{"formula": "low-density amorphous InGaZnO₄ (5.53 g/cm³)", "case": "In atom (bonded to 6 O; 3.34 Å from the defect) at an O vacancy (charge +2; the missing O was bonded to 2 In and 1 Ga; nearest metals In at 2.5 Å, Ga at 3.0 Å, In at 3.0 Å, Zn at 3.1 Å and In at 3.3 Å)", "xc": "DFT-r2SCAN", "remark": "such values missed their lab check, which had only other elements; a learned potential made the glass", "quadrupole coupling C_Q of ¹¹⁵In [MHz]": -126, "field-gradient asymmetry η": 0.49}